CH<sub>2</sub>CH(a) → CH<sub>2</sub>(a) + CH(a) at the NiSi<sub>2</sub>(111) surface by non-spin-polarized r2SCAN+rVV10//rev-vdW-DF2 in VASP (remark: the same calculation in rev-vdW-DF2 missed its lab check; these minima needn't be the lowest) → forward activation energy from the local minimum immediately preceding the transition state 2.081 eV, reverse barrier from the local minimum just after the transition state 1.091 eV
a-InGaO (In:Ga = 1:2), Ga atom (neighbours O at 1.80, 1.82, 1.91 and 2.06 Å; H at 1.94 Å; nearest metal Ga at 2.85 Å; 1.85 Å from the defect) at an O vacancy holding two H (charge +1; as H2; the missing O was bonded to 4 Ga; nearest metals Ga at 1.9 Å, Ga at 2.2 Å, Ga at 2.3 Å, Ga at 2.3 Å and Ga at 3.3 Å) by HSE06 on r2SCAN geometries (remark: not checked against measurements; a learned potential made the glass; this method's Ga and In couplings were 30 to 70% too small in two measured radicals; the isotropic part lacks core polarization; this form is never the stable one in HSE06) → Fermi contact term of the ⁶⁹Ga nucleus 165 MHz, principal value of A(⁶⁹Ga) with the smallest magnitude 148 MHz, ⁶⁹Ga hyperfine tensor eigenvalue of second-largest magnitude 148 MHz, largest-magnitude principal value of the ⁶⁹Ga hyperfine tensor 201 MHz
an adlayer of AlCl on Ru(0001), 1.02 nm² cell by r2SCAN+rVV10//rev-vdW-DF2 (remark: not checked against measurements; the surface itself rearranges) → E<sub>ads</sub> per adsorbate at 12.8 nm⁻² (average, negative = bound) -3.21 eV
uncovered Mo(110) vs. NH<sub>2</sub>/NH-terminated amorphous Si<sub>3</sub>N<sub>4</sub> (4.3 and 4.3 per nm² respectively), initial uptake of bis(tert-butylimido)bis(dimethylamido)molybdenum after the inhibitor pyridine (100 Pa; a full layer wherever it stays), precursor at 10 Pa by transition-state theory on r2SCAN+rVV10 (no better than guessing on published processes) (remark: this method missed its lab check on sticking probabilities; first steps on ideal surfaces, not a film's selectivity; one patch of a glass that a learned potential made; the slab has a lower form; this approach missed its lab check on selectivity; uptake on Mo(110) may be too low) → log10 uptake rate on Mo(110) minus log10 uptake rate on Si<sub>3</sub>N<sub>4</sub> at 150 °C -51.1, log10 uptake rate on Mo(110) minus log10 uptake rate on Si<sub>3</sub>N<sub>4</sub> at 250 °C -41.8, log10 uptake rate on Mo(110) minus log10 uptake rate on Si<sub>3</sub>N<sub>4</sub> at 350 °C -35.4
low-k organosilicate glass (SiCOH) with a 1:3 CH3:Si ratio (Si<sub>30</sub>C<sub>10</sub>O<sub>55</sub>H<sub>30</sub> supercell), one H2O molecule, at one cell's bottleneck, in a ring of 10 Si and 10 O atoms, centred 2.58 Å from the nearest atom of the undisturbed glass, closest contact H to O 1.86 Å, at the transition state by r2SCAN+rVV10 (remark: the glass is a bond-switching model) → highest harmonic frequency from the guest-only partial Hessian 3840 1/cm, 2nd largest harmonic wavenumber of the guest species with the host immobilized 3760 1/cm, 3rd highest harmonic frequency of the guest (host atoms fixed) 1570 1/cm, 4th highest guest harmonic frequency in the frozen-host approximation 530 1/cm, 5th highest guest harmonic frequency in the frozen-host approximation 460 1/cm, 6th highest guest harmonic frequency in the frozen-host approximation 380 1/cm
hydroxylated α-Al<sub>2</sub>O<sub>3</sub>(0001) surface with 15.3 bridging OH groups per nm², C atom (in C4H12NSi; bonded to 3 H and Si; one of 2 alike) of the adsorbed product of the step O-H* + SiMe2(NMe2)2 → O-SiMe2(NMe2)* + HNMe2, coverage 0.73 per nm² by r2SCAN ΔSCF on r2SCAN+rVV10 geometries (remark: not checked against measurements; the product may have lower forms) → C 1s binding energy shift relative to C bonded to 3 H and one Si in gas-phase SiMe2(NMe2)2 -0.92 eV, initial-state component of the C 1s chemical shift with respect to C with one Si and 3 H neighbours in bis(dimethylamino)dimethylsilane vapour -0.08 eV, final-state effect on the carbon 1s binding energy shift measured from C with 3 H and one Si as bonded neighbours in Me2Si(NMe2)2 vapour -0.84 eV
gas-phase dissociative ionization e⁻ + Mo(CO)2(PMe3) → Mo(CO)2⁺ + PMe3 + 2 e⁻ by ωB97M-V//ωB97X-D3(BJ) (remark: not checked against measurements; far from the other functionals) → thermochemical onset at 0 K 8.91 eV
freestanding (001)-oriented ZrO<sub>2</sub> thin film 6 cation layers thick, cut from the ferroelectric orthorhombic Pca2_1 phase, polar axis c, at +1.5% biaxial strain, bare, faces named by its polarization as cut by PBEsol on r2SCAN+rVV10 geometries (remark: not checked against measurements; the film left that phase as it relaxed, and what it became depends on the search) → (E<sub>slab</sub> − N·E<sub>bulk</sub>)/(2A), with E<sub>bulk</sub> at the same strain as the slab 1.341 J/m^2, energy difference ΔE relative to the undeformed monoclinic (P21/c) bulk crystal 462.2 meV per cation, electron potential energy in vacuum outside the positive polar surface minus that outside the negative one -0.01 eV
amorphous InGaZnO<sub>4</sub>, O atom (neighbours Zn at 1.90 Å (which has 4 O), Zn at 1.94 Å (4 O), Zn at 1.98 Å (4 O), In at 2.12 Å (4 O); 2.99 Å from the defect) at an O vacancy (charge +1; the missing O was bonded to 3 In; nearest metals In at 1.9 Å, In at 2.0 Å, In at 2.2 Å, Zn at 3.1 Å and In at 3.2 Å) by HSE06 on r2SCAN geometries (remark: not checked against measurements; a learned potential made the glass; it may ionize in a larger cell; this form is never the stable one in HSE06) → ¹⁷O a<sub>iso</sub> -72.8 MHz, ¹⁷O hyperfine tensor eigenvalue closest to zero -59.2 MHz, principal ¹⁷O hyperfine coupling constant of intermediate magnitude -59.4 MHz, largest-magnitude principal component of the oxygen-17 hyperfine interaction -99.8 MHz
Cl_i in a stack of amorphous SiO<sub>2</sub> between Ru(0001) electrodes at 1.1 excess O per square nanometre, 1.9 Å from the electrode's outer plane at interface 1, 10.5×10¹³ per cm² by LAK (remark: one site in one model; not checked against measurements) → formation energy at the metal gate Fermi level, chemical potential from Cl<sub>2</sub> molecules -2.61 eV
a-InGaO (In:Ga = 3:1), In atom (neighbours O at 2.14, 2.20, 2.21, 2.33, 2.41 and 2.48 Å; H at 1.84 Å; nearest metal In at 3.33 Å; 1.84 Å from the defect) at interstitial H (charge -1; as H on metal; nearest metals In at 1.8 Å, In at 2.0 Å, Ga at 2.8 Å, In at 3.0 Å and Ga at 3.7 Å) by LAK ΔSCF on r2SCAN geometries (remark: not checked against measurements; a learned potential made the glass; usually not the lowest form at this charge; without the cell's charged background, about 0.2 eV higher per unit of positive charge) → In 3d XPS binding energy shift vs. the mean over In atoms in the defect-free film -0.27 eV
non-crystalline In–Ga–Zn oxide with [In]:[Ga]:[Zn] = 3:1:2, Zn atom (neighbours O at 1.92, 1.92 and 2.00 Å; nearest metal Ga at 2.88 Å; 2.09 Å from the defect) at an O vacancy (charge +1; the missing O was bonded to 1 In and 2 Zn; nearest metals In at 2.0 Å, Zn at 2.1 Å, Zn at 2.2 Å, In at 3.3 Å and Ga at 3.5 Å) by r2SCAN (remark: a learned potential made the glass; this form is never the stable one in HSE06) → l = 0 component of the spin population in the atom's PAW augmentation sphere 0.014 electrons, p contribution to the atom's net spin in its projector augmented-wave (PAW) sphere 0.023 electrons, d contribution to the atomic spin moment inside the PAW sphere 0.009 electrons
gaseous TaBr5, name: tantalum pentabromide by ωB97X-D3(BJ) → zero-point energy E<sub>ZP</sub> 0.121 eV, min. harmonic vib. freq. 36 1/cm, highest normal-mode frequency (harmonic) 295 1/cm
Sb_Ti in a-Ti<sub>42</sub>C<sub>17</sub>N<sub>41</sub>, mean over sites by PBEsol on r2SCAN geometries (remark: not checked against measurements; a learned potential made the glass; other atoms move most in some hops; sites were chosen for an easy hop of the host's atom) → hopping barrier to a neighbouring vacant Ti site 0.86 eV
gas-phase reaction SnMe3Br → SnMe3 + Br by a collision-limit estimate on ωB97M(2)//PBE0-D3(BJ) (remark: not checked against measurements) → log10 of an upper bound on the high-pressure rate constant in s⁻¹ at 200 °C -23.4, log10 of an upper bound on the high-pressure rate constant in s⁻¹ at 300 °C -16.4, log10 of an upper bound on the high-pressure rate constant in s⁻¹ at 400 °C -11.5
the gas-phase ion-pair formation e⁻ + Hf(NEt2) → Hf⁺ + NEt2⁻ + e⁻ by ωB97M-V//ωB97X-D3(BJ) (remark: not checked against measurements; spin-contaminated; an atom's spin-orbit lowering may be too small) → thermochemical onset at 0 K 9.62 eV
GaN (space group P63mc), Ge on N's site at the prismatic stacking fault on (11-20), with a shift of 1/2[1-101], charge -1 by r2SCAN → Bader charge on Ge at the site closest to the fault plane -0.84 e, shortest interatomic distance from Ge at the site adjacent to the fault plane (closest site) 2.233 Å, Bader charge of Ge far from the fault -0.82 e, d<sub>NN</sub>(Ge) far from the fault 2.215 Å
freestanding (100)-oriented HfO<sub>2</sub> thin film 6 cation layers thick, cut from the ferroelectric orthorhombic Pca2_1 phase, polar axis c, 1×2 cell, bare, doped with 2 Y for Hf and 1 O vacancy per 51 Å² cell, dopants in the second cation layer by r2SCAN on r2SCAN+rVV10 geometries (remark: the same calculation in r2SCAN+rVV10 missed its lab check; the doped film is only metastable with the dopants in the middle) → segregation energy relative to the middle of the film (negative = favorable) -0.178 eV per Y
reaction Mo(CH2CHCH2)Cp(CO)2* → Mo(CH2CHCH)Cp(CO)2* + H* on Mo(110) precovered with 1.7 CH2CHCH2 per nm², 1.75 nm² cell by RPBE//rev-vdW-DF2 → E<sub>TS</sub> relative to the gas-phase reactant -1.25 eV, transition-state energy relative to that on the clean surface, both referenced to the gas phase 0.22 eV
antipolar orthorhombic (Pbca) ZrO2 with Mg on 3.12% of the cation sites and compensating vacancies on 1.56% of the O sites, clamped to the polar phase's (001) plane at -1% biaxial strain, in its own lowest orientation, one quasi-random Zr31MgO63 cell by LDA (remark: not checked against measurements) → shortest pseudocubic lattice parameter 4.964 Å, middle pseudocubic lattice parameter 5.068 Å, longest edge of the pseudocubic cell 5.151 Å
reaction Al(N(CH3)2)2(EtCp)* → Al(N(CH3)2)2* + (EtCp)* on Al/Ir-terminated IrAl(110) by rev-vdW-DF2 (remark: this method missed its lab check) → activation barrier relative to the adsorbed reactant 0.69 eV, E<sub>TS</sub> relative to the gas-phase reactant -2.91 eV
clean Ge(100)-p(2×2) with buckled dimers, BCl3 adsorbed, 1.28 nm² cell by HSE06-D3(BJ)//r2SCAN+rVV10 (remark: not checked against measurements; the adsorbed molecule has a nearly broken bond) → energy change on adsorption of the intact molecule (negative if bound) -1.07 eV
layered hexagonal phase of AlN with a scandium cation fraction of 33.3%, constrained to stay flat, clamped to the wurtzite phase's (0001) plane at +3% biaxial strain, one quasi-random Al32Sc16N48 cell by LDA (remark: not checked against measurements) → energy relative to the wurtzite film 24.7 meV per formula unit
zinc oxide (space group P6<sub>3</sub>mc), wurtzite structure, in shear on (10-10) along [0001], other stresses relaxed by r2SCAN (remark: on a k-mesh that may miss the band edges; past the first instability in r2SCAN) → computed band gap at 31.5% shear strain 0.97 eV, computed band gap at 32.6% shear strain 0.98 eV, computed band gap at 35% shear strain 1.05 eV